## clean (100) surface of germanium with p(2×2) ordering of buckled dimers, surface Ge atom (bonded to 4 Ge, and to Ru of the adsorbate; 1.9 Å below the adsorbate-free surface's top heavy atom) beside intact adsorbed Ru(EtCp)2, surface coverage 0.78 nm⁻²
HSE06 ΔSCF on r2SCAN+rVV10 geometries results
remark: its lab check passed, but had no case like this; partly dissociated, with a bond stretched by over 18%; a 3p hole stands in for the 3d one
E<sub>B</sub>(Ge 3d5/2) (adsorbate-free surface E<sub>vac</sub> = 0, calibrated to one experimental line): 33.94 eV
XPS chemical shift of Ge 3d5/2 from the substrate component: 0.11 eV

## bare Co(0001), Ge atom (in GeH3; bonded to 3 H, and to 3 Co of the surface) of the adsorbed product of the step GeH4 → GeH3* + H*, coverage 1.19 per nm²
r2SCAN ΔSCF on r2SCAN+rVV10 geometries results
remark: its lab check passed, but had no case like this; a 3p hole stands in for the 3d one; the product may have lower forms
Ge 3d5/2 binding energy (referenced to the Fermi level, calibrated to one measured line): 29.13 eV

## Cl-terminated Si<sub>0.5</sub>Ge<sub>0.5</sub>(100)-(2×1) (one Cl per dimer atom), surface Ge atom (bonded to Cl and 2 Ge, and to F of the adsorbate; 2.1 Å below the adsorbate-free surface's top heavy atom) beside reacted XeF2 (split into Xe (with no bond to the surface), F (on Ge and Si) and F (on Si)), surface coverage 0.82 nm⁻²
r2SCAN ΔSCF on r2SCAN+rVV10 geometries results
remark: its lab check passed, but had no case like this; one random arrangement of the alloy; a 3p hole stands in for the 3d one; other products may be lower
E<sub>B</sub>(Ge 3d5/2) (adsorbate-free surface E<sub>vac</sub> = 0, calibrated to one experimental line): 36.70 eV
XPS chemical shift of Ge 3d5/2 from the substrate component: 1.72 eV
initial-state part of BE(Ge 3d5/2) − BE(substrate Ge 3d5/2): 1.43 eV
final-state relaxation term in BE(Ge 3d5/2) − BE(substrate Ge 3d5/2): 0.29 eV